Simulation summary

Ge1 S2 Sb2 Te2 (#160), Si-on-Sb substitution (next to 3 S and 3 Te), site fraction 1/8 / DFT-LDA / substitution energy: -0.04 eV
Sn3S2Se4 (Cm), I substituting for S (site 1 of 2), 1 in 6 / PET-MAD-S 1.6+D3(BJ) (machine-learned potential) / substitution energy: -0.06 eV
pyrite-type palladium diselenide, Au-on-Pd substitution, site fraction 1/8 / GGA-PBEsol / substitution energy: 1.06 eV
Hf1 N2 Zr1 (#187), C-on-N substitution, site fraction 1/18 / SevenNet-0 (machine-learned potential) / substitution energy: 1.62 eV
Cu3Au-type HfRh$_3$, Sc-on-Hf substitution, site fraction 1/8 / r²SCAN (remark: doubtful) / substitution energy: 0.73 eV
Al1 In1 N2 (#156), O-on-N substitution (site 2 of 6), site fraction 1/24 / PBE+D3(BJ) (remark: doubtful) / substitution energy: -1.94 eV
Al1 Ga3 In2 N6 (#156), Pb-on-In substitution (site 2 of 2), site fraction 1/8 / GGA-PBE (remark: doubtful: it includes the strain energy of another functional's geometry) / substitution energy: 2.20 eV
Bi1 Sb1 Se1 Te2 (#8), As-on-Te substitution (site 1 of 4), site fraction 1/12 / r2SCAN+rVV10 (remark: doubtful: it includes the strain energy of another functional's geometry) / substitution energy: 0.80 eV
Ge1 S4 Sn1 (#156), In-on-Sn substitution, site fraction 1/4 / PBE+D3(BJ) / substitution energy: 0.84 eV
zirconium diphosphate (#205), Cl-on-O substitution (next to 2 P), site fraction 1/28 / GGA-PBE (remark: doubtful) / substitution energy: 5.36 eV
beta-TaNO, As-on-O substitution, site fraction 1/8 / GGA-PBE / substitution energy: 8.34 eV
Ge2 Hf1 O8 Zr1 (#82), Bi-on-Ge substitution (site 2 of 2), site fraction 1/4 / r²SCAN (remark: doubtful: it includes the strain energy of another functional's geometry) / substitution energy: 4.03 eV
Pd5InP (P4/mmm), Se substituting for P, 1 in 4 / r²SCAN / substitution energy: 1.46 eV
dipalladium silicide (#139), Au-on-Pd substitution, 1-in-16 doping, with +1.5% equibiaxial strain parallel to (001) / PW91 (remark: doubtful: it includes the strain energy of another functional's geometry) / substitution energy: 1.18 eV
AgCu3O2 (R-3m), Li substituting for Ag, 1 in 4 / GGA-PBE / substitution energy: -2.39 eV
yttrium monoantimonide (#216), La-on-Y substitution, site fraction 1/16 / SevenNet-l3i5 (machine-learned potential) / substitution energy: -0.33 eV